Calculated properties

Y3ScO6 in R3 by PW91 (remark: doubtful: it includes the strain energy of another functional's geometry) → formation energy -3.60 eV/atom
TiPb2O6 in #21 by SevenNet-l3i5 (machine-learned potential) → volume 25.8 Å³/atom